Simulation summary

Task: estimate the harmonic transition-state theory on optB88-vdW//rev-vdW-DF2 result for the reaction CH2CHCCH* → CHCHCCH* + H* on Al-terminated θ-CuAl2(001) (remark: the same calculation in rev-vdW-DF2 missed its lab check on barriers).
Answer: log10 of the forward rate constant in s⁻¹ (200 °C) 4.5, log10 of the forward rate constant in s⁻¹ (300 °C) 6.0, log10 of the forward rate constant in s⁻¹ (400 °C) 7.0, log10 of the backward rate constant in s⁻¹ (300 °C, per site at unit coverages) 8.0 and log10 of the reaction probability per collision from the gas (300 °C) 0.0

Task: estimate the harmonic transition-state theory on RPBE//rev-vdW-DF2 result for the reaction WH2Cp2* → WHCp2* + H* on W(110) (remark: the barrier may be far too high, as the path may not begin at the reactant's lowest pose; it probably has a faster way to split).
Answer: log10 of the forward rate constant in s⁻¹ (200 °C) 9.1, log10 of the forward rate constant in s⁻¹ (300 °C) 9.8, log10 of the forward rate constant in s⁻¹ (400 °C) 10.4, log10 of the backward rate constant in s⁻¹ (300 °C, per site at unit coverages) 7.0 and log10 of the reaction probability per collision from the gas (300 °C) 0.0

Q: What does harmonic transition-state theory on optB88-vdW//rev-vdW-DF2 give for AlCl₂F(a) → AlClF(a) + Cl(a) on the Al-terminated (110) face of Al₃Ta (remark: the same calculation in rev-vdW-DF2 missed its lab check on barriers)?
A: The log10 of the forward rate constant in s⁻¹ (200 °C) is 6.3, the log10 of the forward rate constant in s⁻¹ (300 °C) is 7.5, the log10 of the forward rate constant in s⁻¹ (400 °C) is 8.3, the log10 of the backward rate constant in s⁻¹ (300 °C, per site at unit coverages) is 12.1 and the log10 of the reaction probability per collision from the gas (300 °C) is 0.0.

Task: estimate the harmonic transition-state theory on RPBE//rev-vdW-DF2 result for the reaction MoOF4* + BH2* → MoOF3* + BH2F* on Mo(110).
Answer: log10 of the forward rate constant in s⁻¹ (200 °C, per site at unit coverages) 4.4, log10 of the forward rate constant in s⁻¹ (300 °C, per site at unit coverages) 5.9, log10 of the forward rate constant in s⁻¹ (400 °C, per site at unit coverages) 6.9 and log10 of the backward rate constant in s⁻¹ (300 °C, per site at unit coverages) 0.8

Q: What does harmonic transition-state theory on rev-vdW-DF2 give for the reaction Ir(C2H4)2(acac)* + O* → Ir(C2H4)2* + CH3C(O)2CHC(CH3)O* on Ir(211) (acac: acetylacetonate) (remark: this method missed its lab check on barriers; only an estimate, as no saddle converged)?
A: The log10 of the forward rate constant in s⁻¹ (200 °C, per site at unit coverages) is -7.8, the log10 of the forward rate constant in s⁻¹ (300 °C, per site at unit coverages) is -4.1, the log10 of the forward rate constant in s⁻¹ (400 °C, per site at unit coverages) is -1.4 and the log10 of the backward rate constant in s⁻¹ (300 °C, per site at unit coverages) is -13.5.

Q: What does harmonic transition-state theory on optB88-vdW//rev-vdW-DF2 give for the reaction H2O* + Cl* → HCl* + OH* on Al/Ni-terminated NiAl(110) (remark: the same calculation in rev-vdW-DF2 missed its lab check on barriers; a lower minimum lies just before the saddle)?
A: The log10 of the forward rate constant in s⁻¹ (200 °C, per site at unit coverages) is 6.9, the log10 of the forward rate constant in s⁻¹ (300 °C, per site at unit coverages) is 8.1 and the log10 of the forward rate constant in s⁻¹ (400 °C, per site at unit coverages) is 8.9.

Q: What does harmonic transition-state theory on optB88-vdW//rev-vdW-DF2 give for the PF(a) → F(a) + P(a) dissociation step on the Co(0001) facet (remark: the same calculation in rev-vdW-DF2 missed its lab check on barriers)?
A: The log10 of the forward rate constant in s⁻¹ (200 °C) is 6.0, the log10 of the forward rate constant in s⁻¹ (300 °C) is 7.2, the log10 of the forward rate constant in s⁻¹ (400 °C) is 8.1 and the log10 of the backward rate constant in s⁻¹ (300 °C, per site at unit coverages) is 5.5.

Task: estimate the harmonic transition-state theory on RPBE//rev-vdW-DF2 result for cyclo[CH(SiH)CHCHCHCH]* → C5H5* + SiH* on the Si-terminated IrSi(011) surface (b < a < c) (remark: the saddle has no imaginary mode on a rigid slab).
Answer: log10 of the forward rate constant in s⁻¹ (200 °C) 8.9, log10 of the forward rate constant in s⁻¹ (300 °C) 9.6, log10 of the forward rate constant in s⁻¹ (400 °C) 10.1 and log10 of the backward rate constant in s⁻¹ (300 °C, per site at unit coverages) 9.2

Q: What does harmonic transition-state theory on rev-vdW-DF2 give for the elementary step MoO₂Cl* + * → MoOCl* + O* on tetragonal MoSi₂(112) with Si termination (remark: this method missed its lab check on barriers; the surface itself rearranges; the saddle has no imaginary mode on a rigid slab)?
A: The log10 of the forward rate constant in s⁻¹ (200 °C) is 3.4, the log10 of the forward rate constant in s⁻¹ (300 °C) is 5.0 and the log10 of the forward rate constant in s⁻¹ (400 °C) is 6.1.

Task: estimate the harmonic transition-state theory on r²SCAN+rVV10//rev-vdW-DF2 result for the reaction Me-amd* → CH3NC(CH3)NCH2* + H* on Ru(10-11) (Me-amd: N,N'-dimethylacetamidinate) (remark: the same calculation in rev-vdW-DF2 missed its lab check on barriers).
Answer: log10 of the forward rate constant in s⁻¹ (200 °C) 7.1, log10 of the forward rate constant in s⁻¹ (300 °C) 8.1, log10 of the forward rate constant in s⁻¹ (400 °C) 8.8 and log10 of the backward rate constant in s⁻¹ (300 °C, per site at unit coverages) 2.6

Task: estimate the harmonic transition-state theory on optB88-vdW//rev-vdW-DF2 result for the bond-breaking step that turns adsorbed HN(CH₃)₂ into adsorbed N(CH₃)₂ plus hydrogen adatom on Hf/N-terminated HfN(100) (remark: the same calculation in rev-vdW-DF2 missed its lab check on barriers; the program warned about an electronic state).
Answer: log10 of the forward rate constant in s⁻¹ (200 °C) 5.3, log10 of the forward rate constant in s⁻¹ (300 °C) 6.6, log10 of the forward rate constant in s⁻¹ (400 °C) 7.6, log10 of the backward rate constant in s⁻¹ (300 °C, per site at unit coverages) -1.6 and log10 of the reaction probability per collision from the gas (300 °C) -0.1

Task: estimate the harmonic transition-state theory on rev-vdW-DF2 result for the reaction CH3C(N)NC* → CH3CN* + CN* on Al/Co-terminated CoAl(110) (remark: this method missed its lab check on barriers; the program warned about an electronic state).
Answer: log10 of the forward rate constant in s⁻¹ (200 °C) 4.0, log10 of the forward rate constant in s⁻¹ (300 °C) 5.6 and log10 of the forward rate constant in s⁻¹ (400 °C) 6.7

Task: estimate the harmonic transition-state theory on rev-vdW-DF2 result for the reaction cyclo[C(CH2CH3)CH2CH2CH2CH]* → cyclo[C(CH2CH3)CH2CH2CHCH]* + H* on Al/Ir-terminated IrAl(110) (remark: this method missed its lab check on barriers).
Answer: log10 of the forward rate constant in s⁻¹ (200 °C) 6.4, log10 of the forward rate constant in s⁻¹ (300 °C) 7.6, log10 of the forward rate constant in s⁻¹ (400 °C) 8.5, log10 of the backward rate constant in s⁻¹ (300 °C, per site at unit coverages) 4.3 and log10 of the reaction probability per collision from the gas (300 °C) -0.4

Q: What does harmonic transition-state theory on r²SCAN+rVV10//rev-vdW-DF2 give for the reaction SiH₂I₂(a) → SiH₂I(a) + I(a) on δ-Ni₂Si(100), Ni termination, b < a < c axis convention (remark: the same calculation in rev-vdW-DF2 missed its lab check on barriers; an adsorbate has partly split; it probably has a faster way to split)?
A: The log10 of the forward rate constant in s⁻¹ (200 °C) is 8.8, the log10 of the forward rate constant in s⁻¹ (300 °C) is 9.4 and the log10 of the forward rate constant in s⁻¹ (400 °C) is 9.9.

Q: What does harmonic transition-state theory on RPBE//rev-vdW-DF2 give for breakdown of COOH already adsorbed on Al/Rh-terminated RhAl(110) into CO* and OH* (remark: the saddle is mainly another motion than the bond's breaking)?
A: The log10 of the forward rate constant in s⁻¹ (200 °C) is 8.8, the log10 of the forward rate constant in s⁻¹ (300 °C) is 9.6, the log10 of the forward rate constant in s⁻¹ (400 °C) is 10.2 and the log10 of the backward rate constant in s⁻¹ (300 °C, per site at unit coverages) is 0.6.

Task: estimate the harmonic transition-state theory on optB88-vdW//rev-vdW-DF2 result for the surface reaction CNH(ads) → NH(ads) + C(ads) on Mo/N-terminated β-Mo₂N(001) (remark: the same calculation in rev-vdW-DF2 missed its lab check on barriers; the program warned about an electronic state; the saddle has no imaginary mode on a rigid slab).
Answer: log10 of the forward rate constant in s⁻¹ (200 °C) -1.1, log10 of the forward rate constant in s⁻¹ (300 °C) 1.4 and log10 of the forward rate constant in s⁻¹ (400 °C) 3.1

Task: estimate the harmonic transition-state theory on r²SCAN+rVV10//rev-vdW-DF2 result for the splitting of surface-bound SiCl₂N(C(CH₃)(NCH₃))(CH₃) into surface-bound SiClN(C(CH₃)(NCH₃))(CH₃) and one Cl adatom on the NiSi₂(111) slab terminated by silicon (remark: the same calculation in rev-vdW-DF2 missed its lab check on barriers).
Answer: log10 of the forward rate constant in s⁻¹ (200 °C) 8.8, log10 of the forward rate constant in s⁻¹ (300 °C) 9.5, log10 of the forward rate constant in s⁻¹ (400 °C) 9.9 and log10 of the backward rate constant in s⁻¹ (300 °C, per site at unit coverages) 6.3

Task: estimate the harmonic transition-state theory on RPBE//rev-vdW-DF2 result for the reaction Ta((CH3)3CN)(NH3)* → Ta((CH3)3CN)(NH2)* + H* on N-terminated ε-TaN(10-11).
Answer: log10 of the forward rate constant in s⁻¹ (200 °C) 8.1, log10 of the forward rate constant in s⁻¹ (300 °C) 8.9, log10 of the forward rate constant in s⁻¹ (400 °C) 9.5 and log10 of the backward rate constant in s⁻¹ (300 °C, per site at unit coverages) -6.0

Q: What does harmonic transition-state theory on RPBE//rev-vdW-DF2 give for the reaction C2H6* → 2 CH3* on Al-terminated Al3Ti(110)?
A: The log10 of the forward rate constant in s⁻¹ (200 °C) is -17.9, the log10 of the forward rate constant in s⁻¹ (300 °C) is -12.7, the log10 of the forward rate constant in s⁻¹ (400 °C) is -9.1, the log10 of the backward rate constant in s⁻¹ (300 °C, per site at unit coverages) is -8.6 and the log10 of the reaction probability per collision from the gas (300 °C) is -27.3.

Q: What does harmonic transition-state theory on RPBE//rev-vdW-DF2 give for decomposition of adsorbed Rh(C₂H₅)F₅ to adsorbed RhF₅ and adsorbed C₂H₅ on the Rh(111) surface (remark: a much lower path may exist)?
A: The log10 of the forward rate constant in s⁻¹ (200 °C) is -5.6, the log10 of the forward rate constant in s⁻¹ (300 °C) is -2.5, the log10 of the forward rate constant in s⁻¹ (400 °C) is -0.3 and the log10 of the backward rate constant in s⁻¹ (300 °C, per site at unit coverages) is -1.7.

Task: estimate the harmonic transition-state theory on RPBE//rev-vdW-DF2 result for the reaction COH* → CO* + H* on Si-terminated C49-TiSi2(021) (axes a < c < b).
Answer: log10 of the forward rate constant in s⁻¹ (200 °C) 5.3, log10 of the forward rate constant in s⁻¹ (300 °C) 6.6, log10 of the forward rate constant in s⁻¹ (400 °C) 7.4 and log10 of the backward rate constant in s⁻¹ (300 °C, per site at unit coverages) -0.8

Task: estimate the harmonic transition-state theory on RPBE//rev-vdW-DF2 result for the reaction of adsorbed RuH₂(PF₃)₄ with adsorbed H to form adsorbed RuH(PF₃)₄ and adsorbed H₂ on the Al-terminated (100) facet of RuAl.
Answer: log10 of the forward rate constant in s⁻¹ (200 °C, per site at unit coverages) 10.1, log10 of the forward rate constant in s⁻¹ (300 °C, per site at unit coverages) 10.5, log10 of the forward rate constant in s⁻¹ (400 °C, per site at unit coverages) 10.8 and log10 of the backward rate constant in s⁻¹ (300 °C, per site at unit coverages) 2.1

Q: What does harmonic transition-state theory on rev-vdW-DF2 give for H transfer from HCOOH* to hfac* to form Hhfac* and HCOO* on the Cu(111) surface (Hhfac: hexafluoroacetylacetone (enol), hfac: hexafluoroacetylacetonate) (remark: this method missed its lab check on barriers)?
A: The log10 of the forward rate constant in s⁻¹ (200 °C, per site at unit coverages) is 11.9, the log10 of the forward rate constant in s⁻¹ (300 °C, per site at unit coverages) is 11.7, the log10 of the forward rate constant in s⁻¹ (400 °C, per site at unit coverages) is 11.6 and the log10 of the backward rate constant in s⁻¹ (300 °C, per site at unit coverages) is 10.4.

Q: What does harmonic transition-state theory on RPBE//rev-vdW-DF2 give for CH₃CHCH₂(a) → CH₃CHCH(a) + H(a) on the Si-terminated (101̄2) face of NbSi₂?
A: The log10 of the forward rate constant in s⁻¹ (200 °C) is 5.4, the log10 of the forward rate constant in s⁻¹ (300 °C) is 6.8, the log10 of the forward rate constant in s⁻¹ (400 °C) is 7.8, the log10 of the backward rate constant in s⁻¹ (300 °C, per site at unit coverages) is 3.5 and the log10 of the reaction probability per collision from the gas (300 °C) is -9.5.

Q: What does harmonic transition-state theory on rev-vdW-DF2 give for HN(CH₃)₂* → N(CH₃)₂* + H* on Si-terminated TiSi(210) (b < c < a) (remark: this method missed its lab check on barriers)?
A: The log10 of the forward rate constant in s⁻¹ (200 °C) is 4.0, the log10 of the forward rate constant in s⁻¹ (300 °C) is 5.8, the log10 of the forward rate constant in s⁻¹ (400 °C) is 7.0, the log10 of the backward rate constant in s⁻¹ (300 °C, per site at unit coverages) is 7.6 and the log10 of the reaction probability per collision from the gas (300 °C) is -0.1.

Q: What does harmonic transition-state theory on RPBE//rev-vdW-DF2 give for breakdown of Ti(HF)NF₃ already adsorbed on N/Ti-terminated TiN(100) into TiNF₃* and HF* (remark: freeing the products takes more than this barrier; a reactant or product has no intact minimum)?
A: The log10 of the forward rate constant in s⁻¹ (200 °C) is 10.5, the log10 of the forward rate constant in s⁻¹ (300 °C) is 11.0 and the log10 of the forward rate constant in s⁻¹ (400 °C) is 11.3.

Q: What does harmonic transition-state theory on rev-vdW-DF2 give for the reaction SiBrCl3* → SiBrCl2* + Cl* on Si-terminated TaSi2(10-12) (remark: this method missed its lab check on barriers)?
A: The log10 of the forward rate constant in s⁻¹ (200 °C) is 7.6, the log10 of the forward rate constant in s⁻¹ (300 °C) is 8.4, the log10 of the forward rate constant in s⁻¹ (400 °C) is 9.0, the log10 of the backward rate constant in s⁻¹ (300 °C, per site at unit coverages) is -1.9 and the log10 of the reaction probability per collision from the gas (300 °C) is -4.7.